First-principles data

| Formula | Symmetry | Method | Mass density [g/cm3] | Energy above the lowest-energy combination of other phases [meV/atom] | Cohesive energy [eV/atom] | Density of states at the Fermi level [per eV per atom] |
|---|---|---|---|---|---|---|
| Mn2GeSe5 | P3m1 | r²SCAN+rVV10 | 5.60 | 39 | 3.63 | 0.40 |
| PdSi3 | Cmc21 | r²SCAN | 4.47 | 55 | 4.73 | 0.07 |